Simulation summary

| Compound | Space group | Case | Theory | Result |
|---|---|---|---|---|
| orthorhombic BaSr2RhO5 (010) | Immm, No. 71 | film thickness 11.9 Å | PBEsol | average DOS within approximately ±0.2 eV of the Fermi level 0.361 states/eV per atom; spin polarization P close to the Fermi level -31.53 %; maximum atom-resolved spin moment 0.673 Bohr magnetons |
| tetragonal NbAu6Zn | P4/mmm, No. 123 | - | r²SCAN | mean atomic volume 17.3 Å^3/atom |
| tetragonal TiTa2Ru4Al (110) | P4/mmm, No. 123 | film thickness 4.4 Å | r²SCAN | mean NN distance 2.532 Å; film thickness t from the outermost nuclear positions 2.284 Å; minimum nearest-neighbour distance 2.520 Å |
| tetragonal CoNiCu3Al5 | P4mm, No. 99 | neutral vacancy on the Cu sublattice (site 1 of 3), 40-site supercell | PBEsol | average DOS within approximately ±0.4 eV of the Fermi level 0.284 states/eV per atom; spin polarization P close to the Fermi level -2.04 %; cell spin magnetic moment 2.015 Bohr magnetons; maximum atom-resolved spin moment 0.560 Bohr magnetons |